{"compound": "AuPt2Ru", "space_group": "No. 166", "method": "PBEsol+DMFT", "computed energy band gap [eV]": 0.0}
{"compound": "Ge7SiSn6", "space_group": "No. 160", "system": "Pb atom occupying a Sn lattice site (Pb_Sn) (site 3 of 6), 5.56% Pb", "method": "DFT-PBEsol", "density of states within about 0.4 eV of the Fermi energy [states/eV per atom]": 0.124}
{"compound": "YZnZr2", "space_group": "No. 99", "system": "(110) face, 7.0 Å film", "method": "hybrid DFT (HSE06)", "remark": "doubtful: it includes the strain energy of another functional's geometry", "E_surf [J/m^2]": 1.3}
{"compound": "IrCuB", "space_group": "Fdd2", "method": "MS-PBEl", "remark": "doubtful: it includes the strain energy of another functional's geometry", "formation energy per atom [eV atom⁻¹]": -0.1}